DFT results

Calculations on In$_2$Al$_3$P$_2$Sb$_3$ (space group #44) with rSCAN (remark: doubtful: it includes the strain energy of another functional's geometry) yield an energy relative to the composition-weighted average of In$_5$P$_2$Sb$_3$ and Al$_5$P$_2$Sb$_3$ in their Imm2 forms of -5.264 meV atom⁻¹.
With r2SCAN, we obtain for neutral Ge on the Sn site in Sn$_2$SiGeO$_8$ (space group #5) (pure-element reservoirs, 24-atom supercell) (remark: doubtful) an energy of formation of -0.85 eV.